Calculated properties

Si vacancy with 2 added H atoms near the Si2N2O/Si(001) interface, 3.5 Å into the Si from interface 1
functional: hybrid DFT (HSE06)
remark: one site in one model; a nearby site is lower; a lower state of another sort isn't counted; a broken-symmetry spin state; an unsure charge correction; not checked against measurements
total energy gain from adding 2 free H atoms, charge state +2 throughout: 8.13 eV

near-interface O vacancy complexed with 2 H atoms at a-Al2O3/β-Ga2O3(-201), 3.3 Å into the β-Ga2O3 from interface 1
functional: DFT (r2SCAN)
remark: one site in one model; includes a wider rearrangement of the stack; its depth differs with its charge; not checked against measurements
total energy gain from adding 2 free H atoms, charge state +2 throughout: 5.90 eV
binding energy (positive if bound) relative to 2 free H atoms (Fermi level at mid-gap of β-Ga2O3): 5.90 eV
binding energy (positive if bound) relative to 2 free H atoms (Fermi level at the CBM of β-Ga2O3): 4.11 eV

Si vacancy with added 2 H near the interface of HfO2/SiO2 on Si0.75Ge0.25(001) strained to Si, 3.1 Å into the Si0.75Ge0.25 from interface 1, the upper (001) face of Si0.75Ge0.25 against SiO2
functional: HISS
remark: one site in one model; a nearby site is lower; a lower state of another sort isn't counted; not checked against measurements
total energy gain from adding 2 free H atoms, charge state -1 throughout: 6.35 eV
binding energy w.r.t. 2 gas-phase H atoms (positive when bound), mid-gap Fermi level of Si0.75Ge0.25: 6.64 eV

regular Sn-Al bond with added 2 H near the interface of amorphous Al2O3 on SnO(001), 0.7 Å into the SnO from interface 1
functional: r2SCAN+rVV10
remark: one site in one model; not checked against measurements
total energy gain from adding 2 free H atoms, charge state 0 throughout: 3.44 eV

complex of one sulfur vacancy and 2 hydrogen atoms near the interface of amorphous HfO2 on single-layer MoS2, 1.5 Å into the monolayer MoS2 from interface 1
functional: HISS
remark: one site in one model; the passivant doesn't stay bonded at the defect; a broken-symmetry spin state; its depth differs with its charge; not checked against measurements
total energy gain from adding 2 free H atoms, charge state +1 throughout: 8.38 eV
binding energy (positive if bound) relative to 2 free H atoms (Fermi level at mid-gap of monolayer MoS2): 7.52 eV

Si vacancy with 2 added H atoms near the Si4O5N2/Si(001) interface, 1.0 Å into the Si from interface 1
functional: hybrid DFT (HSE06)
remark: one site in one model; not checked against measurements
total energy gain from adding 2 free H atoms, charge state +1 throughout: 5.62 eV

O vacancy with added 2 H near the interface of SiO2 on Si(001) (model 2), 0.2 Å into the amorphous SiO2 from interface 1
functional: DFT (r2SCAN)
remark: one site in one model; not checked against measurements
total energy gain from adding 2 free H atoms, charge state +2 throughout: 6.03 eV
total energy gain from adding 2 free H atoms, charge state +1 throughout: 6.05 eV
total energy gain from adding 2 free H atoms, charge state 0 throughout: 5.71 eV
energy released on binding 2 free H atoms, E_F = E_VBM of Si: 5.71 eV
binding energy relative to 2 atomic H (positive if bound), Fermi level at the center of the Si bandgap: 5.71 eV
binding energy vs. 2 free H atoms (bound if > 0), Fermi energy at the conduction-band minimum of Si: 5.71 eV

complex of one nitrogen vacancy and 2 hydrogen atoms near the interface of Al2O3 on GaN(0001), 0.9 Å into the GaN from interface 2, the N face, (000-1), of GaN against Al2O3
functional: hybrid DFT (HSE06)
remark: one site in one model; not checked against measurements
total energy gain from adding 2 free H atoms, charge state +2 throughout: 5.42 eV
total energy gain from adding 2 free H atoms, charge state +1 throughout: 3.64 eV
total energy gain from adding 2 free H atoms, charge state 0 throughout: 3.96 eV
total energy gain from adding 2 free H atoms, charge state -1 throughout: 4.76 eV
binding energy w.r.t. 2 gas-phase H atoms (positive when bound), mid-gap Fermi level of GaN: 5.08 eV
E_b relative to 2 isolated H atoms (E_b > 0 if bound), E_F at the conduction band minimum of GaN: 3.64 eV

Ge vacancy with added 2 H near the interface of pseudomorphic Si0.5Ge0.5 on Si(001), 3.5 Å into the Si0.5Ge0.5 from interface 1
functional: DFT (r2SCAN)
remark: one site in one model; a nearby site is lower; a lower state of another sort isn't counted; not checked against measurements
total energy gain from adding 2 free H atoms, charge state 0 throughout: 5.91 eV
binding energy w.r.t. 2 gas-phase H atoms (positive when bound), Fermi level at the valence band edge of Si0.5Ge0.5: 5.91 eV